DFT results

1. willemite-II Si$_3$N$_4$, neutral interstitial hydrogen atom, 28-atom simulation cell: GGA-PBEsol maximum displacement of a host atom from its unrelaxed position 0.090 angstrom
2. ZrHf$_2$S$_3$Se$_3$ in Cm, #8, 2D form, number of layers: 1: PBE+D3(BJ) conduction band minimum below the vacuum level 5.1 eV
3. LiLa2TaO6 in P21/c, (010) surface, 11.5 Å film: vdW-DF-cx conduction band minimum below the vacuum level 2.0 eV
4. K$_5$RbCl$_6$ in C2/m, #12, (010) surface, 6.7 Å thick film: HSE06@PBE calculated min. direct gap 5.359 eV